Simulation summary

Task: estimate the time-dependent r2SCAN result for ThUC2 (space group R-3m).
Answer: energy of the dominant peak in the electron energy-loss spectrum from time-dependent DFT 32.4 eV

Q: What does time-dependent LDA give for RbPCl6 (space group R-3m)?
A: The energy of the dominant peak in the electron energy-loss spectrum from time-dependent DFT is 23.3 eV.

Task: estimate the time-dependent LDA result for LuOsB4 (space group Cmmm).
Answer: energy of the dominant peak in the electron energy-loss spectrum from time-dependent DFT 23.0 eV

Q: What does time-dependent LDA give for W4Tc (space group I4/m)?
A: The energy of the dominant peak in the electron energy-loss spectrum from time-dependent DFT is 25.8 eV.

Q: What does time-dependent LDA give for RaBe2S3 (space group Cmcm)?
A: The energy of the dominant peak in the electron energy-loss spectrum from time-dependent DFT is 22.1 eV.

Task: estimate the time-dependent LDA result for Re3BeAlSi4 (space group I4mm).
Answer: energy of the dominant peak in the electron energy-loss spectrum from time-dependent DFT 22.5 eV

Task: estimate the time-dependent r2SCAN result for Li2MgSiS4 (space group Pc).
Answer: energy of the dominant peak in the electron energy-loss spectrum from time-dependent DFT 18.0 eV

Q: What does time-dependent LDA give for Os2B (space group P63/mmc)?
A: The energy of the dominant peak in the electron energy-loss spectrum from time-dependent DFT is 30.7 eV.

Q: What does time-dependent r2SCAN give for Co2Os3Ir4C (space group P-3m1)?
A: The energy of the dominant peak in the electron energy-loss spectrum from time-dependent DFT is 33.2 eV.

Task: estimate the time-dependent LDA result for CsRbS8 (space group C2).
Answer: energy of the dominant peak in the electron energy-loss spectrum from time-dependent DFT 19.3 eV

Q: What does time-dependent LDA give for K2BeSiS4 (space group C2)?
A: The energy of the dominant peak in the electron energy-loss spectrum from time-dependent DFT is 17.4 eV.

Task: estimate the time-dependent LDA result for NiV3S6 (space group P-1).
Answer: energy of the dominant peak in the electron energy-loss spectrum from time-dependent DFT 22.4 eV